* InTeSe3 (P21/m), electrons: HSE06 + SOC S at carrier concentration 1e+18 cm⁻³ and T = 900 K 13 μV K⁻¹, S at carrier concentration 1e+19 cm⁻³ and T = 900 K 12 μV K⁻¹, S at carrier concentration 1e+20 cm⁻³ and T = 900 K 9 μV K⁻¹, S at carrier concentration 1e+21 cm⁻³ and T = 900 K -10 μV K⁻¹
* CuKS (#62), holes in the valence band: r2SCAN + SOC S at carrier concentration 1e+18 cm⁻³ and T = 900 K 749 μV K⁻¹, S at carrier concentration 1e+19 cm⁻³ and T = 900 K 550 μV K⁻¹, S at carrier concentration 1e+20 cm⁻³ and T = 900 K 351 μV K⁻¹, S at carrier concentration 1e+21 cm⁻³ and T = 900 K 146 μV K⁻¹
* AgCdInSe3 (Cm), electrons: HSE06 + SOC S at carrier concentration 1e+18 cm⁻³ and T = 900 K -327 μV K⁻¹, S at carrier concentration 1e+19 cm⁻³ and T = 900 K -173 μV K⁻¹
* AuBaSeF (#67), holes in the valence band: r2SCAN + SOC S at carrier concentration 1e+18 cm⁻³ and T = 900 K 587 μV K⁻¹, S at carrier concentration 1e+19 cm⁻³ and T = 900 K 389 μV K⁻¹, S at carrier concentration 1e+20 cm⁻³ and T = 900 K 200 μV K⁻¹, S at carrier concentration 1e+21 cm⁻³ and T = 900 K 96 μV K⁻¹